DFT results

A vacancy of O in monoclinic HfO2 (P21/c) (on the O site with 3 Hf neighbours at a mean 2.08 Å, net spin 0 μB at charge +2 and 1 μB at charge +1) was studied in HISS (remark: such barriers missed their lab check, and real ones can be far lower), where its ΔEb for electron capture, q = +2 (classical, from potential energy curves along the configuration coordinate) equals 0.21 eV and its activation barrier for capture of an electron at charge +2, Marcus model equals 0.18 eV.

Within DD-r2SCAN, Sc_i in silicon-I (μ_tot(q = +2) = 1 μB, μ_tot(q = +1) = 2 μB) (remark: the spin is unsure; from an extrapolated curve; such barriers missed their lab check, and real ones can be far lower) is found to have a ΔEb for electron capture, q = +2 (classical, from potential energy curves along the configuration coordinate) of 1.76 eV and a classical hole-capture energy barrier from the crossing of the configuration-coordinate curves, initial charge +1 of 0.88 eV.

Within DD-r2SCAN, Ta_i in 4H-silicon carbide (μ_tot(q = +2) = 1 μB, μ_tot(q = +1) = 0 μB) (remark: from an extrapolated curve; such barriers missed their lab check, and real ones can be far lower) is found to have a ΔEb for electron capture, q = +2 (classical, from potential energy curves along the configuration coordinate) of 1.35 eV and a classical hole-capture energy barrier from the crossing of the configuration-coordinate curves, initial charge +1 of 1.92 eV.

Zn_La in hexagonal lanthana (P-3m1, trigonal) (μ_tot(q = -2) = 1 μB, μ_tot(q = -3) = 0 μB) was studied in HSE06 (remark: one charge is never the lowest (negative U); the host also self-traps holes; such barriers missed their lab check, and real ones can be far lower), where its classical hole-capture energy barrier from the crossing of the configuration-coordinate curves, initial charge -3 equals 2.27 eV and its Marcus barrier for valence-band hole capture by the -3 charge state equals 1.33 eV.

Ag_i in α-quartz silica (P3221, trigonal) (μ_tot(q = +1) = 0 μB, μ_tot(q = 0) = 1 μB) was studied in DD-r2SCAN (remark: one charge is never the lowest (negative U); one vibration describes it poorly; from an extrapolated curve; such barriers missed their lab check, and real ones can be far lower), where its ΔEb for electron capture, q = +1 (classical, from potential energy curves along the configuration coordinate) equals 0.65 eV.

Rh_Ga in IGZO (P2/m, monoclinic) (ordered cation arrangement, net magnetization 1 μB (q = +1), 2 μB (q = 0)) was studied in r2SCAN (remark: such barriers missed their lab check, and real ones can be far lower), where its ΔEb for electron capture, q = +1 (classical, from potential energy curves along the configuration coordinate) equals 0.00 eV, its activation barrier for capture of an electron at charge +1, Marcus model equals 0.00 eV, its classical hole-capture energy barrier from the crossing of the configuration-coordinate curves, initial charge 0 equals 0.00 eV and its Marcus barrier for valence-band hole capture by the 0 charge state equals 0.01 eV.

Within HISS, Va_Al in alpha-aluminum oxide (overall spin moment 2 μB when the defect charge is +1, 3 μB when it is 0, metastable arrangement when it is 0) (remark: a lower electronic state was found; the carrier changes its orbital on the way; one vibration describes it poorly; from an extrapolated curve; such barriers missed their lab check, and real ones can be far lower) is found to have a ΔEb for electron capture, q = +1 (classical, from potential energy curves along the configuration coordinate) of 0.41 eV and a classical hole-capture energy barrier from the crossing of the configuration-coordinate curves, initial charge 0 of 1.41 eV.

Within HISS, Ti_i in β-silicon nitride (P63/m, hexagonal) (overall spin moment 2 μB when the defect charge is 0, 1 μB when it is -1, metastable arrangement when it is 0) (remark: one charge is never the lowest (negative U); the carrier changes its orbital on the way; from an extrapolated curve; such barriers missed their lab check, and real ones can be far lower) is found to have a ΔEb for electron capture, q = 0 (classical, from potential energy curves along the configuration coordinate) of 0.43 eV.

Ag_Ga in wurtzite gallium nitride (P63mc, hexagonal) (μ_tot(q = 0) = 2 μB, μ_tot(q = -1) = 1 μB) was studied in HISS (remark: from an extrapolated curve; such barriers missed their lab check, and real ones can be far lower), where its ΔEb for electron capture, q = 0 (classical, from potential energy curves along the configuration coordinate) equals 2.26 eV and its classical hole-capture energy barrier from the crossing of the configuration-coordinate curves, initial charge -1 equals 0.67 eV.

Within DD-r2SCAN, a vacancy of Ge next to interstitial H in diamond-cubic Ge (Fd-3m) (net spin 1 μB at charge 0 and 0 μB at charge -1) (remark: the spin is unsure; a lower electronic state was found; from an extrapolated curve; such barriers missed their lab check, and real ones can be far lower) is found to have a ΔEb for electron capture, q = 0 (classical, from potential energy curves along the configuration coordinate) of 1.86 eV and a classical hole-capture energy barrier from the crossing of the configuration-coordinate curves, initial charge -1 of 0.09 eV.